BEEF-vdW predicts that anti-NiAs-type NNb has a mean density of states in a window of roughly ±0.4 eV centred on EF of 0.223 states/eV per atom.
TM gives orthorhombic AgAlAuY (space group Imm2) a mean density of states in a window of roughly ±0.4 eV centred on EF of 0.386 states/eV per atom.
LDA gives RhZnAl4 (space group I41/amd) a mean density of states in a window of roughly ±0.4 eV centred on EF of 0.369 states/eV per atom.
r²SCAN+rVV10 predicts that trigonal Al10TiW (space group P312) has a mean density of states in a window of roughly ±0.4 eV centred on EF of 0.471 states/eV per atom.
LDA gives B2 AlCo (space group Pm-3m) (remark: doubtful) a mean density of states in a window of roughly ±0.4 eV centred on EF of 0.497 states/eV per atom.
PBEsol+SOC gives tetragonal AlFe3V2 (space group P4/mmm) a mean density of states in a window of roughly ±0.4 eV centred on EF of 0.888 states/eV per atom, a highest spin magnetic moment among all atomic sites of 0.853 Bohr magnetons and a largest absolute orbital contribution to an atom's magnetic moment of 0.009 Bohr magnetons.
HSE06 predicts that MgInGa4O8 (space group F-43m) has a mean density of states in a window of roughly ±0.4 eV centred on EF of 0.082 states/eV per atom.
LDA gives orthorhombic AlIn3Zn2Zr2 (space group Fmmm) a mean density of states in a window of roughly ±0.4 eV centred on EF of 0.293 states/eV per atom.